Calculated properties

DFT (r2SCAN) predicts that the (110) surface plane of orthorhombic GaGeNb (space group Fdd2, No. 43) has a γ<sub>surf</sub> of 1.66 J m-2.

r2SCAN+rVV10 gives the (012) surface plane of orthorhombic AsMgPSi (space group I2<sub>1</sub>2<sub>1</sub>2<sub>1</sub>, No. 24) a γ<sub>surf</sub> of 0.94 J m-2.

r2SCAN+rVV10 gives orthorhombic Al<sub>2</sub>MgN<sub>4</sub>Si (space group Pmn2<sub>1</sub>, No. 31) a ΔH<sub>f</sub> of -1.55 eV per atom.

r2SCAN with independent particles and HSE06's gap, where absorption reaches 1 per μm gives triclinic C<sub>7</sub>H<sub>2</sub>N<sub>2</sub>S<sub>2</sub>F<sub>3</sub> (space group P-1, No. 2) (gap: HSE06, wavelength: 589, thickness: 500) (remark: by direct transitions alone, 0.02 eV above the indirect gap) a threshold energy hν for an absorption coefficient of 1 per micron of 1.92 eV.

DFT (PBEsol) predicts that orthorhombic Cr<sub>2</sub>Ga<sub>6</sub>Zr<sub>3</sub> (space group Pmmn, No. 59) has a crystal density of 7.49 g cm⁻³, an E<sub>hull</sub> (compound itself excluded from the hull) of 59 meV per atom and a DOS(E<sub>F</sub>) of 0.38 per eV per atom.

DFT (r2SCAN) predicts that rhombohedral Fe<sub>8</sub>Ga (space group R-3, No. 148) has a rigidity modulus of 77 GPa and an E-modulus of 199 GPa.

DFT (r2SCAN) gives orthorhombic PS<sub>2</sub>Th<sub>3</sub> (space group Immm, No. 71) a ΔH<sub>f</sub> of -1.96 eV per atom.

rev-vdW-DF2 gives orthorhombic AsInTe<sub>3</sub> (space group Cmc2<sub>1</sub>, No. 36) a ΔH<sub>f</sub> of -0.13 eV per atom.